DFT results

Task: estimate the r²SCAN+rVV10 result for polar orthorhombic (Pca21) ZrO2 with Sr on 6.25% of the cation sites and compensating vacancies on 3.12% of the O sites (stress-free, one quasi-random Zr30Sr2O62 cell) (remark: not checked against measurements).
Answer: bulk modulus (Voigt–Reuss–Hill average) 191 GPa and polycrystalline shear modulus in the Hill approximation 93 GPa

Task: estimate the LAK result for Ba2Cd3Bi4 (Cmce) (r2SCAN structure, axes a < c < b) (remark: without dispersion, so weakly bound layers or chains may lie too far apart).
Answer: average Fermi velocity 6.50 ×10⁵ m/s

Task: estimate the HISS result for a Si dangling bond back-bonded to three N atoms near the interface of Si3N4 on the polar faces of GaN (5.1 Å into the amorphous Si3N4 from interface 2, the N face, (000-1), of GaN against Si3N4, total charge 0, reaction: Si• + HF → Si-F + H) (remark: one path at one site in one model; the start was held apart, and is no minimum; the path dips below its start; not checked against measurements).
Answer: initial-state energy relative to the isolated neutral dangling bond and gas-phase HF -0.15 eV

Q: What does DFT-r2SCAN give for an O atom (neighbours Zn at 1.89 Å (which has 2 O), Zn at 1.97 Å (4 O), Zn at 1.99 Å (4 O), Zn at 2.03 Å (4 O); 3.07 Å from the defect) at an O vacancy holding one H (charge 0; as H on metal; the missing O was bonded to 1 Ga and 3 Zn; nearest metals Zn at 1.8 Å, Ga at 1.9 Å, Zn at 2.2 Å, Zn at 2.7 Å and Zn at 3.5 Å) in a-In–Ga–Zn–O with cation ratio In:Ga:Zn = 1:3:6 (remark: not checked against measurements; a learned potential made the glass; it may ionize in a larger cell; this form is never the stable one in HSE06)?
A: The Fermi contact coupling A_iso of ¹⁷O is -49.1 MHz, the ¹⁷O hyperfine principal value (smallest in magnitude) is -38.9 MHz, the intermediate-magnitude ¹⁷O A-tensor principal component is -38.9 MHz and the principal ¹⁷O HFCC (largest in magnitude) is -69.5 MHz.

Q: What does r²SCAN+rVV10 give for wurtzite-type AlN with zinc substituted on 8.33% and titanium on 8.33% of the cation sites ((0001) growth plane, +2% biaxial strain, disorder represented by a single quasi-random Al40Zn4Ti4N48 supercell) (remark: not checked against measurements)?
A: The cell length a is 3.200 Å and the lattice parameter c is 4.914 Å.

Task: estimate the r²SCAN+rVV10 result for 2D GeSe (monolayer, SnS prototype) (+2% uniaxial armchair strain, no in-plane Poisson relaxation, optimization started from the polar phase) (remark: not checked against measurements).
Answer: valence band maximum relative to the vacuum above (at 0.76 of the way from Γ to X) -5.113 eV and E_CBM at wave vector 0.76 × ΓY w.r.t. the vacuum above the top surface -3.384 eV

Q: What does CCSD(T)//ωB97X-D3(BJ) give for dissociative electron ionisation of an isolated HfF3(NH3) molecule into HfF2(NH3)⁺, atomic fluorine and 2 outgoing electrons (remark: not checked against measurements)?
A: The thermodynamic threshold energy at 0 K is 12.70 eV.

Task: estimate the binary-encounter-Bethe (BEB) theory on Hartree-Fock orbitals with an ωB97M-V threshold result for gaseous NbFCl2 (name: dichlorofluoroniobium) (remark: not checked against measurements; Hartree-Fock's electronic state may differ from DFT's).
Answer: maximum total electron-impact ionization cross section 11.0 Å² and energy of the electron-impact ionisation cross-section maximum 78 eV